Simulation summary

NiZnGeO$_{4}$ (space group Imma) by r2SCAN+U => density ρ 6.04 g/cm^3, decomposition energy ΔE$_{d}$ (compound minus competing phases) 17 meV/atom
TaS2Cl2 (space group P-1) by r2SCAN => density ρ 4.51 g/cm^3, decomposition energy ΔE$_{d}$ (compound minus competing phases) 31 meV/atom, cohesive energy (E$_{coh}$) 4.48 eV per atom